According to HSE06 on r2SCAN geometries, an O atom (bonded to 2 In, 1 Ga and 1 Zn; 2.88 Å from the defect) at an O vacancy (charge 0; the missing O was bonded to 3 In and 1 Ga; nearest metals Ga at 1.8 Å, In at 2.0 Å, In at 2.3 Å, In at 2.6 Å and Ga at 3.6 Å) in amorphous InGaZnO4 (remark: such values missed their lab check; a learned potential made the glass; it may ionize in a larger cell) has a quadrupole coupling C_Q of ¹⁷O of 4.48 MHz.